Simulation summary

| formula | space group | functional | energy of mixing from Rb4GeS4 and Rb4SnS4 in the P-43m structure [meV/atom] |
|---|---|---|---|
| Rb8SnGeS8 | F-43m | PET-OMat-S (machine-learned potential) | 2.220 |